anatase TiO2 (space group I41/amd), Mn on Ti's site, in its lowest form at each charge
functional: HSE06 hybrid DFT
remark: an unsure charge correction; the supercell may bias an open shell's anisotropy; a doubtful electronic state; not checked against measurements
change in defect formation energy at +1.5% volumetric strain under hydrostatic deformation, charge state -1, Fermi level at the VBM: -33 meV
ΔE_form (+2% biaxial strain, (001) plane, q = -1, E_F at VBM): -264 meV
ΔE^f (q = -1, E_F = E_v, σ ∥ [100], ε = +1%): -73 meV